Calculated properties

| Crystal | Case | Theory | Remark | ¹⁷O quadrupole coupling C_Q (eQV_zz/h) [MHz] | EFG asymmetry parameter η |
|---|---|---|---|---|---|
| a-InGaZnO4 model prepared by cooling at 3 K/ps | O atom (bonded to 2 Ga and 1 Zn; 2.90 Å from the defect) at an O vacancy holding one H (charge -1; as H on metal; the missing O was bonded to 2 In and 1 Zn; nearest metals Zn at 1.4 Å, Ga at 1.5 Å, In at 2.4 Å, Zn at 2.9 Å and Zn at 3.5 Å) | r²SCAN | such values missed their lab check; a learned potential made the glass; metals trap two of the electrons, and in HSE06 such forms are almost never as stable as charge +1 | 3.99 | 0.58 |